Computed values

crystal	space group	case	method	remark	V/N [A^3/atom]
AlInO₃	P6₃/mmc, no. 194	under biaxial strain of -2% in the (0001) plane	MACE-MPA-0 (machine-learned potential)	-	11
ordered Cd₀.₅Zn₀.₅O	P3m1, no. 156	under biaxial strain of +1.5% in the (0001) plane	DFT-PBE	-	15
AlAg₂Pt₂As	P4mm, no. 99	-	PET-OMAD-S (machine-learned potential)	-	17
Sb2AlP2As	Cm	-	MACE-MPA-0+D3(BJ) (machine-learned potential)	doubtful: it relaxed to a cell whose proportions differ from the given one's by over 8%	26